Q: What does PBEsol give for LiNi4In (F-43m)?
A: The magnetic moment is 0.00 μB per atom.

Task: estimate the r2SCAN result for LiHgInPb (P2/m, No. 10).
Answer: magnetic moment 0.00 μB per atom

Task: estimate the PBE result for Sm₂CdGe₂ (P4/mbm, No. 127) (remark: 4f moments left out).
Answer: magnetic moment 0.00 μB per atom

Q: What does r²SCAN+rVV10 give for Cs₂RbInCl₆ (Fm-3m, No. 225)?
A: The magnetic moment is 0.00 μB per atom.

Task: estimate the r2SCAN result for DyAuSi (P6₃mc, No. 186) (remark: 4f moments left out).
Answer: magnetic moment 0.00 μB per atom

Task: estimate the PBE result for SrCo₂Ge₂ (I4/mmm, No. 139).
Answer: magnetic moment 0.00 μB per atom

Q: What does r2SCAN give for Na5Li6Mg2 (P6/mmm)?
A: The magnetic moment is 0.00 μB per atom.

Q: What does r²SCAN+rVV10 give for CuMnF4 (C2/m)?
A: The magnetic moment is 0.67 μB per atom.

Q: What does r²SCAN+U+rVV10 give for Mn₂CrBr₆ (Pnnm, No. 58)?
A: The magnetic moment is 0.00 μB per atom.

Q: What does HSE06 give for RbScHfO₄ (P-1, No. 2)?
A: The magnetic moment is 0.00 μB per atom.

Q: What does r2SCAN give for Cs₂CeF₆ (Fm-3m, No. 225)?
A: The magnetic moment is 0.00 μB per atom.

Task: estimate the r2SCAN result for CaAl2O(BO3)2 (R32).
Answer: magnetic moment 0.00 μB per atom